DFT results

Within optB88-vdW on rev-vdW-DF2 geometries, an ordered monolayer of the thiol C6H6S (R-SH → RS* + ½ H2, R = phenyl) on bare Ru(0001) substrate (4.54 molecules per nm², 2 per cell) (remark: not checked against measurements; noisy by about 0.05 eV) is found to have a surface work function prior to functionalisation of 5.32 eV.
Within BEEF-vdW on rev-vdW-DF2 geometries, an ordered monolayer of the thiol C10H5F17S (R-SH → RS* + ½ H2, R = 1H,1H,2H,2H-perfluorodecyl) on bare Cu(100) substrate (3.16 molecules per nm², 1 per cell) (remark: not checked against measurements) is found to have a surface work function prior to functionalisation of 4.73 eV.
An ordered monolayer of the carboxylic acid C13H26O2 (R-COOH → RCOO* + ½ H2, R = dodecyl) on bare Mo(110) substrate (4.09 molecules per nm², 2 per cell) was studied in r2SCAN+rVV10 on rev-vdW-DF2 geometries (remark: not checked against measurements), where its surface work function prior to functionalisation equals 4.77 eV.
An ordered monolayer of the carboxylic acid C19H38O2 (R-COOH → RCOO* + ½ H2, R = octadecyl) on bare Ir(111) substrate (4.49 molecules per nm², 2 per cell) was studied in BEEF-vdW on rev-vdW-DF2 geometries (remark: not checked against measurements), where its surface work function prior to functionalisation equals 5.72 eV.
An ordered monolayer of the thiol C12H26S (R-SH → RS* + ½ H2, R = dodecyl) on clean TiN(100) (3.74 molecules per nm², 1 per cell) was studied in optB88-vdW on rev-vdW-DF2 geometries (remark: not checked against measurements; noisy by about 0.05 eV), where its surface work function prior to functionalisation equals 3.20 eV.
An ordered monolayer of the phosphonic acid C11H23O3P (R-PO(OH)2 → RPO3H* + ½ H2, R = undec-10-enyl) on bare Co(0001) substrate (4.76 molecules per nm², 1 per cell) was studied in optB88-vdW on rev-vdW-DF2 geometries (remark: not checked against measurements; noisy by about 0.05 eV), where its surface work function prior to functionalisation equals 5.24 eV.
An ordered monolayer of the phosphonic acid C12H27O3P (R-PO(OH)2 → RPO3* + H2, R = dodecyl) on bare Au(111) substrate (3.92 molecules per nm², 2 per cell) was studied in optB88-vdW on rev-vdW-DF2 geometries (remark: not checked against measurements; noisy by about 0.05 eV; without the herringbone reconstruction), where its surface work function prior to functionalisation equals 5.51 eV.
An ordered monolayer of the carboxylic acid C5H10O2 (R-COOH → RCOO* + ½ H2, R = butyl) on bare Ta(110) substrate (3.72 molecules per nm², 2 per cell) was studied in r2SCAN+rVV10 on rev-vdW-DF2 geometries (remark: not checked against measurements), where its surface work function prior to functionalisation equals 5.01 eV.
An ordered monolayer of the thiol C12H23F3S (R-SH → RS* + ½ H2, R = 12,12,12-trifluorododecyl) on bare W(110) substrate (4.04 molecules per nm², 2 per cell) was studied in optB88-vdW on rev-vdW-DF2 geometries (remark: not checked against measurements; noisy by about 0.05 eV), where its surface work function prior to functionalisation equals 5.07 eV.
An ordered monolayer of the thiol C2H6S (R-SH → RS* + ½ H2, R = ethyl) on bare Ni(111) (5.5 molecules per nm², 2 per cell) was studied in optB88-vdW on rev-vdW-DF2 geometries (remark: not checked against measurements; noisy by about 0.05 eV), where its surface work function prior to functionalisation equals 5.38 eV.
An ordered monolayer of the thiol C11H24S (R-SH → RS* + ½ H2, R = undecyl) on bare Ag(111) substrate (3.97 molecules per nm², 2 per cell) was studied in rev-vdW-DF2 (remark: not checked against measurements), where its surface work function prior to functionalisation equals 4.80 eV.